Crystal	Symmetry	System	Functional	Remark	Ionization potential (IP) [eV]	experimental value
diamond-cubic Ge	Fd-3m	(001) surface, 8.5 Å film, hydrogen-capped	r2SCAN+rVV10	-	4.97	-
Ga3P2As	I-4m2	(100) surface, 7.8 Å film	HSE06@PBE	-	5.57	-
wolframite InTaO4	No. 13	(001) slab, 10.3 Å film	DFT (PBEsol)	-	6.77	-
GaAlTe2	P3m1	sheet, 2 layers	HSE06@PBE	-	5.52	-
rhombohedral ordered Sc0.5Al0.5N	No. 166	(10-10) slab, 4.4 Å film	DFT (PBE)	-	3.47	-
ferroelectric NaNO2	-	(010) slab, 8.1 Å film	MS2	-	6.55	-
corundum-type In2O3	No. 167	(10-11) slab, 9.2 Å film	RPBE	-	6.28	In2O3 (Ia-3): ionisation energy = 8.15 eV
Bi2Te3	R-3m	sheet, 1 layer	DFT-LDA	-	5.40	Bi2Te3 (R-3m): ionisation energy = 5.3 eV (photoemission threshold)
rhombohedral CdHgZn3S5	No. 160	(11-20) slab, 5.9 Å film	DFT (PBE)	-	6.02	-
monoclinic Sc2BiSbSe4Te2	No. 8	two-dimensional (2D) nanosheet, 1 layer	hybrid DFT (HSE06)	doubtful	4.85	-
trigonal ordered Cd0.5Hg0.5S	No. 156	(11-20) slab, 4.1 Å film	rev-vdW-DF2	-	6.12	-
orthorhombic Bi2Se3	No. 62	(100) slab, 5.8 Å film	DFT (r2SCAN)	-	5.75	-
ordered In0.5Ga0.5N	-	(010)-oriented slab, about 12 Å thick (on the ordered crystal's own axes), with Y for the outermost In	WC	-	2.99	-
alpha-cristobalite SiO2	P43212	(100) surface, 10.1 Å film	DFT (PBE)	-	6.86	SiO2 (amorphous): ionisation energy = 9.4 eV
orthorhombic ZnGeN2	-	(100) slab, 13.8 Å film	HSE06@PBE	-	6.43	-
InS	-	point defect P_S in a sheet, 5.56% P	DFT (r2SCAN)	-	6.36	-
orthorhombic MgZr2O5	No. 63	(001) slab, 5.2 Å film	PW91	-	5.49	-
rhombohedral ordered Mg0.5Zn0.5O	No. 160	(11-20) slab, 8.1 Å film	PBE+D3(BJ)	-	5.58	-
orthorhombic BC2N	No. 17	(110) slab, 7.7 Å film	MS2	-	5.26	-
orthorhombic Sc2InN3	No. 71	(001) slab, 14.4 Å film	DFT (PBEsol)	-	3.72	-
rock-salt ZnO	-	(001) slab, 10.8 Å film	HSE06@PBE	-	6.59	ZnO (P63mc): ionisation energy = 7.82 eV (photoemission threshold)
sinoite (Si2N2O)	-	(110) slab, 14.2 Å film	DFT (PBE)	-	6.69	-
wurtzite InAs	P63mc	(11-20) surface, 6.5 Å film	DFT-LDA	-	5.39	InAs (F-43m): ionisation energy = 5.3 eV (photoemission threshold)
2H-SiC	P63mc	(10-10) surface, 8.0 Å film, hydrogen-capped	DFT-LDA	-	4.94	-